DFT results

PbCl2-type barium fluoride by DFT (PBEsol) -> G_VRH 18.37 GPa, polycrystalline Young's modulus (Hill) 49.94 GPa, Poisson's ratio (Hill) 0.359, aggregate compressional wave velocity VP 3.873 km/s, transverse acoustic velocity vT in polycrystalline form 1.814 km/s; vs measured: BaF2 (fluorite, Fm-3m): shear modulus 25.5 GPa (298 K, Hill average, pulse superposition), Poisson's ratio 0.31, longitudinal speed of sound 4.35 km/s (polycrystal), transverse speed of sound 2.28 km/s (polycrystal); BaF2 (phase not stated): Young's modulus 68.3 GPa (195 K, Hill average of single-crystal elastic constants)
Na2CdZrO4 (space group I-4) by DFT (PBEsol) -> G_VRH 18.37 GPa, polycrystalline Young's modulus (Hill) 50.01 GPa, elastic stiffness c11 76.18 GPa, elastic stiffness c12 49.95 GPa, elastic stiffness c13 55.26 GPa
Sr2H4Se3S (space group Cm, monoclinic) by PET-MAD-S 1.6+D3(BJ) (machine-learned potential) -> G_VRH 7.48 GPa, polycrystalline Young's modulus (Hill) 19.48 GPa, highest phonon frequency at q = 0 for the cell used in the calculation 2717 cm^-1, mixing enthalpy with respect to P-3m1 SrH2S2 and P-3m1 SrH2Se2 1.464 meV atom⁻¹, Poisson's ratio (Hill) 0.303
AgIn2PS2 (space group I-4m2) by DFT (LDA) -> G_VRH 20.26 GPa, polycrystalline Young's modulus (Hill) 55.52 GPa, elastic stiffness c11 107.9 GPa, elastic stiffness c12 43.34 GPa, elastic stiffness c13 62.37 GPa
Ti2Ta2C3 (space group C2/m, monoclinic) by PET-OMat-S (machine-learned potential) -> G_VRH 117.8 GPa, polycrystalline Young's modulus (Hill) 298.9 GPa, Poisson's ratio (Hill) 0.269, aggregate compressional wave velocity VP 6.228 km/s, transverse acoustic velocity vT in polycrystalline form 3.501 km/s, Debye temperature ΘD from the average sound velocity 504.0 K
HfRu2Si2 (space group I4/mmm, tetragonal) by PET-OMat-S (machine-learned potential) -> G_VRH 73.47 GPa, polycrystalline Young's modulus (Hill) 195.6 GPa, elastic stiffness c11 285.8 GPa, elastic stiffness c12 142.6 GPa, elastic stiffness c13 142.8 GPa, elastic stiffness c33 305.5 GPa
Sr2Ca3Bi2O2 (space group P-4m2, tetragonal) by MACE-MPA-0 (machine-learned potential) -> G_VRH 25.57 GPa, polycrystalline Young's modulus (Hill) 64.31 GPa, highest phonon frequency at q = 0 for the cell used in the calculation 392.6 cm^-1, mixing enthalpy with respect to P4/mmm Sr5Bi2O2 and P4/mmm Ca5Bi2O2 4.978 meV atom⁻¹, Poisson's ratio (Hill) 0.258, aggregate compressional wave velocity VP 3.922 km/s
ZnZrO3 (zinc zirconate) (space group R3c, rhombohedral) by rigid-ion Morse (force field) -> G_VRH 98.86 GPa, polycrystalline Young's modulus (Hill) 250.7 GPa, elastic stiffness c11 308.8 GPa, elastic stiffness c12 114.3 GPa, elastic stiffness c13 123.2 GPa, elastic stiffness c33 283.6 GPa
Y2PtCd (space group Fm-3m) by PET-OMAD-S (machine-learned potential) -> G_VRH 33.86 GPa, polycrystalline Young's modulus (Hill) 90.23 GPa, elastic stiffness c11 124.5 GPa, elastic stiffness c12 72.30 GPa, elastic stiffness c44 40.29 GPa, Poisson's ratio (Hill) 0.332
NbRhCo4 (space group F-43m, cubic) by PET-OMat-S (machine-learned potential) -> G_VRH 85.21 GPa, polycrystalline Young's modulus (Hill) 223.3 GPa, elastic stiffness c11 307.8 GPa, elastic stiffness c12 140.7 GPa, elastic stiffness c44 86.34 GPa, Poisson's ratio (Hill) 0.310
Sc2Cu2C (space group R-3m) by PET-OMat-S (machine-learned potential) -> G_VRH 35.66 GPa, polycrystalline Young's modulus (Hill) 94.42 GPa, elastic stiffness c11 143.4 GPa, elastic stiffness c12 57.47 GPa, elastic stiffness c13 68.07 GPa, elastic stiffness c33 130.6 GPa
ordered Hf0.5Zr1.5Au (space group P4mm, tetragonal) by PET-OMat-S (machine-learned potential) -> G_VRH 44.05 GPa, polycrystalline Young's modulus (Hill) 117.3 GPa, elastic stiffness c11 174.0 GPa, elastic stiffness c12 69.27 GPa, elastic stiffness c13 103.9 GPa, elastic stiffness c33 141.2 GPa
ordered Mg0.2Hg0.8S0.6Te0.4 (space group I-4m2, tetragonal) by PET-OMat-S (machine-learned potential) -> G_VRH 13.85 GPa, polycrystalline Young's modulus (Hill) 37.47 GPa, elastic stiffness c11 68.93 GPa, elastic stiffness c12 22.67 GPa, elastic stiffness c13 36.71 GPa, elastic stiffness c33 50.48 GPa
ordered RaSr0.5Ca0.5Br4 (space group C2/m, monoclinic) by DFT (PBEsol) -> G_VRH 6.86 GPa, polycrystalline Young's modulus (Hill) 19.11 GPa, highest phonon frequency at q = 0 for the cell used in the calculation 155.6 cm^-1, mixing enthalpy with respect to R-3m RaSrBr4 and R-3m RaCaBr4 1.258 meV atom⁻¹, Poisson's ratio (Hill) 0.392, aggregate compressional wave velocity VP 2.828 km/s
Ga2IBr3 (space group Cm) by PET-OMat-S+D3(BJ) (machine-learned potential) -> G_VRH 5.35 GPa, polycrystalline Young's modulus (Hill) 13.56 GPa, highest phonon frequency at q = 0 for the cell used in the calculation 300.2 cm^-1, mixing enthalpy with respect to C2/m GaI2 and C2/m GaBr2 6.658 meV atom⁻¹, Poisson's ratio (Hill) 0.266
K3Cu3As2 (space group R-3m, rhombohedral) by PET-OMAD-S (machine-learned potential) -> G_VRH 13.59 GPa, polycrystalline Young's modulus (Hill) 34.84 GPa, elastic stiffness c11 44.65 GPa, elastic stiffness c12 12.43 GPa, elastic stiffness c13 18.55 GPa, elastic stiffness c33 53.81 GPa
InCu3S2 (space group C2/m, monoclinic) by PET-OMat-S (machine-learned potential) -> G_VRH 14.22 GPa, polycrystalline Young's modulus (Hill) 38.04 GPa, Poisson's ratio (Hill) 0.338, aggregate compressional wave velocity VP 3.202 km/s, transverse acoustic velocity vT in polycrystalline form 1.585 km/s, Debye temperature ΘD from the average sound velocity 201.8 K
ZrOSe (space group P4/nmm, tetragonal) by DFT (r2SCAN) -> G_VRH 80.40 GPa, polycrystalline Young's modulus (Hill) 204.8 GPa, elastic stiffness c11 264.4 GPa, elastic stiffness c12 132.7 GPa, elastic stiffness c13 103.9 GPa
Pt2Ag5 (space group C2/m, monoclinic) by EAM (force field) -> G_VRH 41.55 GPa, polycrystalline Young's modulus (Hill) 112.7 GPa, Poisson's ratio (Hill) 0.356, aggregate compressional wave velocity VP 3.658 km/s, transverse acoustic velocity vT in polycrystalline form 1.731 km/s, Debye temperature ΘD from the average sound velocity 230.6 K
CaY2TiO6 (space group R3, rhombohedral) by DFT (PBEsol) -> G_VRH 63.51 GPa, polycrystalline Young's modulus (Hill) 165.0 GPa, elastic stiffness c11 266.7 GPa, elastic stiffness c12 132.7 GPa, elastic stiffness c13 80.60 GPa
Hf2MoAu (space group Fm-3m, cubic) by MACE-MPA-0 (machine-learned potential) -> G_VRH 72.17 GPa, polycrystalline Young's modulus (Hill) 190.3 GPa, elastic stiffness c11 232.4 GPa, elastic stiffness c12 146.0 GPa, elastic stiffness c44 101.8 GPa, Poisson's ratio (Hill) 0.319
CuHg3Al8 (space group Pm-3m) by PET-OMat-S (machine-learned potential) -> G_VRH 22.80 GPa, polycrystalline Young's modulus (Hill) 61.71 GPa, highest phonon frequency at q = 0 for the cell used in the calculation 285.4 cm^-1, mixing enthalpy with respect to Fm-3m HgAl2 and Fm-3m CuAl2 -9.982 meV atom⁻¹, Poisson's ratio (Hill) 0.353, aggregate compressional wave velocity VP 4.011 km/s
La2CuZnAl6 (space group P4mm, tetragonal) by PET-OMat-S (machine-learned potential) -> G_VRH 49.16 GPa, polycrystalline Young's modulus (Hill) 121.2 GPa, elastic stiffness c11 132.1 GPa, elastic stiffness c12 36.26 GPa, elastic stiffness c13 56.43 GPa, elastic stiffness c33 119.1 GPa
Ca2MgGa3 (space group R-3m, rhombohedral) by PET-MAD-S 1.6 (machine-learned potential) -> G_VRH 30.19 GPa, polycrystalline Young's modulus (Hill) 73.76 GPa, elastic stiffness c11 81.93 GPa, elastic stiffness c12 28.51 GPa, elastic stiffness c13 16.38 GPa, elastic stiffness c33 112.1 GPa
Sc2NiGa (space group P4/mmm) by MACE-MPA-0 (machine-learned potential) -> G_VRH 41.96 GPa, polycrystalline Young's modulus (Hill) 108.0 GPa, elastic stiffness c11 130.8 GPa, elastic stiffness c12 64.07 GPa, elastic stiffness c13 64.21 GPa, elastic stiffness c33 113.1 GPa
Co2SnGe2 (space group P-3m1, trigonal) by PET-OMat-S (machine-learned potential) -> G_VRH 35.36 GPa, polycrystalline Young's modulus (Hill) 96.18 GPa, elastic stiffness c11 146.0 GPa, elastic stiffness c12 89.04 GPa, elastic stiffness c13 74.28 GPa, elastic stiffness c33 298.0 GPa
ZnTlAlSe2STe (space group P1, triclinic) by PET-OMat-S (machine-learned potential) -> G_VRH 18.57 GPa, polycrystalline Young's modulus (Hill) 46.32 GPa, highest phonon frequency at q = 0 for the cell used in the calculation 391.7 cm^-1, mixing enthalpy with respect to P1 ZnTlAlSe3Te and P1 ZnTlAlS3Te -0.734 meV atom⁻¹, Poisson's ratio (Hill) 0.247, aggregate compressional wave velocity VP 3.246 km/s
LiNbPtHg (space group F-43m, cubic) by PET-OMat-S (machine-learned potential) -> G_VRH 43.36 GPa, polycrystalline Young's modulus (Hill) 118.0 GPa, elastic stiffness c11 164.0 GPa, elastic stiffness c12 129.0 GPa, elastic stiffness c44 78.29 GPa, Poisson's ratio (Hill) 0.360
CdZnAl4O8 (space group R3m) by DFT (PBEsol) -> G_VRH 71.73 GPa, polycrystalline Young's modulus (Hill) 191.0 GPa, elastic stiffness c11 303.7 GPa, elastic stiffness c12 125.2 GPa, elastic stiffness c13 128.0 GPa
HgBeS2 (space group Cm) by PET-OMat-S (machine-learned potential) -> G_VRH 32.20 GPa, polycrystalline Young's modulus (Hill) 83.23 GPa, Poisson's ratio (Hill) 0.293, aggregate compressional wave velocity VP 4.365 km/s, transverse acoustic velocity vT in polycrystalline form 2.363 km/s, Debye temperature ΘD from the average sound velocity 290.7 K
Ti8Mo2NiPt (space group I4/mmm, tetragonal) by MACE-MPA-0 (machine-learned potential) (remark: doubtful: the cell is unstable against strain in DFT) -> G_VRH 31.11 GPa, polycrystalline Young's modulus (Hill) 87.17 GPa, Poisson's ratio (Hill) 0.401, aggregate compressional wave velocity VP 5.098 km/s, transverse acoustic velocity vT in polycrystalline form 2.074 km/s, Debye temperature ΘD from the average sound velocity 278.3 K
MgPtIn (space group F-43m) by PET-OMAD-S (machine-learned potential) -> G_VRH 21.95 GPa, polycrystalline Young's modulus (Hill) 60.75 GPa, elastic stiffness c11 116.9 GPa, elastic stiffness c12 72.03 GPa, elastic stiffness c44 21.63 GPa, Poisson's ratio (Hill) 0.384